[DFT (r2SCAN)] Si substituting for Co at the asymmetric 61.9° grain boundary (1 -5 5)/(-7 -1 1) (Σ17) in fluorite CoSi2, lowest arrangement found, 7.93 antisite atoms per nm² (remark: not checked against measurements; a lower structure may exist; may depend on the cell's size): per-antisite average segregation energy relative to a bulk CoSi2 substitutional site (negative values favour segregation) = -0.21 eV
[DFT (r2SCAN)] B substituting for Si at the coincidence interface of Si-terminated CoSi2(111) with β-Si3N4(0001), one solute atom per 0.49 nm², matched at 4:1 surface cells, rotated by 0°, Si3N4 strained by -1.2% and -1.2% (remark: not checked against measurements; an idealized interface, with no sites tried inside the Si3N4): segregation energy at the most stable site, relative to a substitutional site in bulk CoSi2 (negative = favorable segregation) = -1.03 eV
[RPBE+D4] Al substituting for Co at the coincidence interface of Si-terminated CoSi2(111) with two sheets of graphene, one solute atom per 1.10 nm², matched at 3:7 surface cells, rotated by 10.9°, graphene strained by 0.1% and 0.1% (remark: not checked against measurements; an idealized interface, with no sites tried inside the graphene): segregation energy at the most stable site, relative to a substitutional site in bulk CoSi2 (negative = favorable segregation) = -1.81 eV
[DFT (PBEsol)] Al substituting for Co at the coincidence interface of Si-terminated CoSi2(111) with Ru(0001), one solute atom per 0.86 nm², matched at 7:13 surface cells, rotated by 5.2°, Ru strained by 2% and 2% (remark: not checked against measurements; an idealized interface, with no sites tried inside the Ru): segregation energy at the most stable site, relative to a substitutional site in bulk CoSi2 (negative = favorable segregation) = -1.96 eV
[DFT (r2SCAN)] As substituting for Si at the coincidence interface of Si-terminated CoSi2(111) with Ti(0001), substituting on the most open Si site, one solute atom per 0.86 nm², matched at 7:12 surface cells, rotated by 10.9°, Ti strained by -2.2% and -2.2% (remark: not checked against measurements; an idealized interface, with no sites tried inside the Ti; the partner has distorted; the host has moments that may be an artifact; the interface was relaxed in a higher electronic state): E_seg relative to a substitutional site in bulk CoSi2 (negative if bound) = 0.10 eV
[DFT (r2SCAN)] S substituting for Co at the coincidence interface of Si-terminated CoSi2(111) with Ta-terminated WC-type TaN(0001), one solute atom per 0.86 nm², matched at 7:12 surface cells, rotated by 10.9°, TaN strained by -2.2% and -2.2% (remark: not checked against measurements; an idealized interface, with no sites tried inside the TaN): segregation energy at the most stable site, relative to a substitutional site in bulk CoSi2 (negative = favorable segregation) = -0.08 eV
[RPBE] Cl substituting for Co at the coincidence interface of Si-terminated CoSi2(111) with N-terminated wurtzite AlN(000-1), one solute atom per 1.10 nm², matched at 9:13 surface cells, rotated by 13.9°, AlN strained by 0.7% and 0.7% (remark: not checked against measurements; an idealized interface, with no sites tried inside the AlN): segregation energy at the most stable site, relative to a substitutional site in bulk CoSi2 (negative = favorable segregation) = -1.78 eV
[DFT (r2SCAN)] Cl substituting for Co at the coincidence interface of Si-terminated CoSi2(111) with Si-terminated 3C-SiC(111), substituting on the most open Co site, one solute atom per 1.10 nm², matched at 9:13 surface cells, rotated by 13.9°, SiC strained by 1.5% and 1.5% (remark: not checked against measurements; an idealized interface, with no sites tried inside the SiC; a lower, rearranged form isn't counted; the solute relaxes over 1 Å off that site): E_seg relative to a substitutional site in bulk CoSi2 (negative if bound) = -0.31 eV